Computed values

| compound | symmetry | system | functional | remark | result |
|---|---|---|---|---|---|
| ScPSe3S | P-1 | F-on-S substitution, in the growth environment that most promotes this defect | r²SCAN+rVV10 with HSE06 band edges | - | ΔE_f(q = +1) with the Fermi energy at the VBM 0.72 eV; ΔE_f(q = 0) with the Fermi energy at the VBM 1.40 eV; ΔE_f(q = -1) with the Fermi energy at the VBM 2.44 eV |
| chalcopyrite MgSnAs2 | I-42d | Sn vacancy | r²SCAN+rVV10 with HSE06 band edges | further charges may be stable | (+1/+2) defect level above the top of the valence band 0.14 eV; (+1/+2) defect level below the bottom of the conduction band 1.15 eV; (0/+1) defect level above the top of the valence band 0.30 eV; (0/+1) defect level below the bottom of the conduction band 1.00 eV |
| ScxZr1−xAu3 (x = 0.75) | Pmmn | substitutionally disordered alloy | DFT (r2SCAN) | - | V/N 18.0 Å³/atom |
| hafnium cobalt phosphide HfCoP | Pnma | - | DFT (r2SCAN) | - | total DOS at the Fermi energy calculated with SOC 0.11 per eV per atom; spin-orbit-corrected cohesive energy E_coh 5.78 eV atom⁻¹ |
| Zn4(P2S6)3 | C2/m | Cl-on-S substitution, Wyckoff 8j, x = 0.08, y = 0.35, z = 0.34 | r²SCAN+rVV10 with HSE06 band edges | - | unpaired electron number in the q = +1 state 0.00; unpaired electron number in the q = 0 state 1; unpaired electron number in the q = -1 state 0.00 |
| BaMgAsF | P4/nmm | C-on-As substitution | hybrid DFT (HSE06) | - | (0/+1) defect level above the top of the valence band 0.19 eV; (0/+1) defect level below the bottom of the conduction band 2.01 eV; (-1/0) defect level above the top of the valence band 1.17 eV; (-1/0) defect level below the bottom of the conduction band 1.03 eV |
| CeFe2Al10 intermetallic | Cmcm | (111) surface, terminated by half a plane of Fe over Al | DFT (r2SCAN) | - | μ_loc (topmost Fe atoms) 2.62 μ_B; μ_loc (topmost Ce atoms) 1.02 μ_B |
| AgV3O8 | P21/m | (100) surface, ending in O over V, from the bulk band edges | DFT (r2SCAN) | - | conduction band minimum below the vacuum level 5.60 eV |
| Co2FeGa0.5Si0.5 | Fm-3m | random alloy | DFT (r2SCAN) | - | formation energy -0.35 eV atom⁻¹ |
| barium magnesium phosphide BaMg2P2 | P-3m1 | Li-on-Mg substitution, in the growth environment that most promotes this defect | r²SCAN+rVV10 with HSE06 band edges | further charges may be stable | ΔE_f(q = 0) with the Fermi energy at the VBM 1.14 eV; ΔE_f(q = -1) with the Fermi energy at the VBM 1.40 eV |
| beta-MnB | - | (210) surface, terminated by B over Mn | DFT (r2SCAN) | - | electron work function 4.89 eV |
| zircon-type HfSiO4 | - | complex of a P-on-Si substitution and a Hf-site vacancy | PBE0 | the host may rearrange around P_Si–v_Hf(+1); P_Si–v_Hf can rearrange into a lower defect | (-1/+1) defect level above the top of the valence band 1.82 eV |
| SrCaTeSe | R3m | La on Sr's site, in the growth that favours it most | r²SCAN+rVV10 with HSE06 band edges | - | formation energy for E_F in the middle of the band gap -0.59 eV |
| barium tin oxide Ba2Sn3O8 | C2/m | Nd-on-Ba substitution | hybrid DFT (HSE06) | further charges may be stable; 4f levels left out | (0/+1) defect level above the top of the valence band 3.81 eV; (0/+1) defect level below the bottom of the conduction band 0.05 eV |
| NbO-type WN | - | neutral N-site vacancy, N-rich conditions | DFT (r2SCAN) | - | unrelaxed formation energy E_f 3.36 eV; ΔM_net 0.0 μ_B |
| scheelite-type LiBiF4 | - | (101) surface, terminated by F over Li | DFT (r2SCAN) | - | F surface-atom displacement along the outward normal, referenced to the slab center -0.02 Å |
| monoclinic ZrO2 | P2_1/c | complex of a Hf-on-Zr substitution and a Si-on-Zr substitution | hybrid DFT (HSE06) | - | E_b ((Hf_Zr–Si_Zr)^{+1} from Hf_Zr^{0} + Si_Zr^{+1}, positive means attraction) -0.04 eV; E_b ((Hf_Zr–Si_Zr)^{0} from Hf_Zr^{0} + Si_Zr^{0}, positive means attraction) -0.01 eV; E_b ((Hf_Zr–Si_Zr)^{-1} from Hf_Zr^{0} + Si_Zr^{-1}, positive means attraction) 0.02 eV |
| double perovskite Sr2MgMoO6 | I4/m | O-site vacancy, Wyck. 8h, x/a = 0.22, y/b = 0.29, z/c = 0 | DD-RSH-CAM | further charges may be stable | (+1/+2) defect level above the top of the valence band 3.52 eV; (+1/+2) defect level below the bottom of the conduction band 1.11 eV |
| Nb4Fe2N | Fd-3m | (110) surface, ending in Nb3Fe2N over Fe | DFT (r2SCAN) | - | electron work function 3.78 eV |
| beta-Ga2O3 | C2/m | complex of a N-on-O substitution and a S-on-O substitution | hybrid DFT (HSE06) | N_O–S_O(+5) may not be converged; the host may rearrange around N_O–S_O(+5); shallow levels aren't counted | highest stable q 5 e |
| AgSnO(PO4) | C2/c | C-on-O substitution, crystallographic site 8f, atomic coordinates (0.18, 0.42, 0.9) | hybrid DFT (HSE06) | - | (+1/+2) defect level above the top of the valence band 0.52 eV; (+1/+2) defect level below the bottom of the conduction band 2.68 eV; (0/+1) defect level above the top of the valence band 0.54 eV; (0/+1) defect level below the bottom of the conduction band 2.65 eV; (-1/0) defect level above the top of the valence band 1.95 eV; (-1/0) defect level below the bottom of the conduction band 1.24 eV |
| Sr2FeO3Br | P4/nmm | (001) surface, terminated by Br over Sr, from the bulk band edges | r²SCAN+U+rVV10 | - | conduction band minimum below the vacuum level 3.76 eV |
| cubic Y2O3 | Ia-3 | oxygen–yttrium divacancy | DFT (r2SCAN) | the host may rearrange around v_O–v_Y(+3); the host may rearrange around v_O–v_Y(+2) | (+2/+3) defect level above the top of the valence band -0.19 eV |
| chalcopyrite AgAlS2 | I-42d | N on S's site | hybrid DFT (HSE06) | further charges may be stable | (-1/0) defect level above the top of the valence band 0.71 eV; (-1/0) defect level below the bottom of the conduction band 2.44 eV |